Simulation summary

| compound | symmetry | functional | result | expt. |
|---|---|---|---|---|
| Bi$_{2}$Se$_{3}$ | P2$_{1}$/c, monoclinic | r2SCAN+D4 | computed minimum vertical gap between the valence and conduction bands 0.59 eV | Bi2Se3 (tetradymite, R-3m): band gap 0.27 eV (298 K) |
| LiLa$_{3}$HfTiO$_{9}$ | Pc, monoclinic | HSE | computed minimum vertical gap between the valence and conduction bands 5.13 eV; computed band gap in the presence of spin-orbit coupling 5.11 eV | - |
| MnTiO$_{4}$ | I4$_{1}$md, tetragonal | SCAN | computed minimum vertical gap between the valence and conduction bands 1.48 eV | - |
| LiFeAlH6 | P312 | r²SCAN | computed minimum vertical gap between the valence and conduction bands 1.73 eV | - |